First-principles data

According to PBE+D3(BJ), the (100) surface of tetragonal Be2Cd3S4Te (I-4m2, No. 119) (3.9 Å thin film) has an ionization energy of 4.37 eV.
According to PBEsol, the (10-10) surface of AuCuIn2 (P-3m1) (10.9 Å film) has a work function of 4.02 eV.
According to PBEsol, monoclinic Ga5AlP6 (Cm, No. 8) has a lattice constant a of 6.665 Å, a lattice constant b of 11.54 Å, a lattice constant c of 6.665 Å, a density of 3.857 g/cm³, a mean distance to the nearest neighbour of 2.355 Å and a β of the conventional cell of 109.5 °.
According to PBE, the (001) surface of B20 CoGe (P2_13, No. 198) (9.3 Å thin film) has a surface energy of 1.29 J/m2.
According to MACE-MPA-0 (machine-learned potential), orthorhombic ordered Hf0.5Zr0.5O2 (Pmmn, No. 59) has a volume of 11.5 Å³/atom.
At the PBEsol level, Zr3CN (R-3) shows a lattice constant a of 5.656 Å, a lattice constant c of 15.81 Å, a density of 6.820 g/cm³, a mean distance to the nearest neighbour of 2.269 Å and a shortest distance between two atoms of 2.266 Å.
According to r2SCAN, Ge substituting for As in SrCuNiAs2 (I-4m2) (1 in 10) has a density of states within about 0.4 eV of the Fermi level of 0.369 states/eV per atom.
According to PBEsol, the (001) surface of monoclinic PdNiSi2 (P2_1/m, No. 11) (17.8 Å thin film) has a density of states within about 0.2 eV of the Fermi level of 0.383 states/eV per atom.
At the PBE+D3(BJ) level, V_Se^{0} in hexagonal NbSe2 (P6_3/mmc, No. 194) (supercell of 24 atoms) (remark: doubtful) shows a density of states within about 0.4 eV of the Fermi level of 0.562 states/eV per atom.
At the PBE level, tetragonal ordered Si0.5Sn0.25Ge0.25 (P-4m2, No. 115) shows a volume of 24.8 Å³/atom.
At the RPBE level, Fe substituting for Ga in GaBP2 (P-4m2) (1 in 8) shows a net spin moment of the cell of 1.003 μB and a largest spin moment on one atom of 1.013 μB.
At the SevenNet-l3i5 (machine-learned potential) level, the (110) surface of tetragonal RuIr (P4/mmm, No. 123) (9.6 Å thin film) shows a surface energy of 2.80 J/m2.